Calculated properties

Calculations on an intermediate of the gas-phase ligand exchange Co(CH2CHCH2)(CO)3 + AlH3 → CoH(CO)3 + AlH2(CH2CHCH2) (singlet, with both the old and the new bonds, off the path) with ωB97X-D3(BJ) (ωB97X-V for some structures) yield a ΔS with respect to the free reactants at 298 K and 1 bar of -145.9 J/(mol K).
With HSE06 on r2SCAN geometries, we obtain for an In atom (bonded to 5 O; 3.95 Å from the defect) at an O vacancy holding two H (charge +2; as one H on metal and a hydroxyl; the missing O was bonded to 1 In, 1 Ga and 1 Zn; nearest metals In at 2.0 Å, Ga at 2.0 Å, Zn at 2.5 Å, Zn at 2.9 Å and Ga at 2.9 Å) in a-InGaZnO₄ model prepared by cooling at 3 K/ps (remark: such values missed their lab check, which had only other elements; a learned potential made the glass) an indium-115 quadrupolar coupling C_Q of -149 MHz.
Calculations on a Si-on-Hf substitution in monoclinic ordered Hf₀.₅Zr₀.₅O₂ in Pc, #7 (polar orthorhombic phase, Hf and Zr in alternate (001) planes, charge +1, spin 1/2, about C1 symmetry, nucleus: O with 1 Hf at 2.04 Å, 1 Zr at 2.14 Å and 1 O at 2.31 Å, with the most spin) with hybrid DFT (HSE06) yield a Np↑ − Np↓ in the atom's PAW sphere of 0.597 electrons.
Calculations on Nb on Hf's site next to interstitial N in monoclinic HfO2 in P21/c (charge +4, C1 symmetry) with RPBE at r2SCAN's lattice yield an average N–O bond length over 3 bonds to the defect N of 1.430 Å.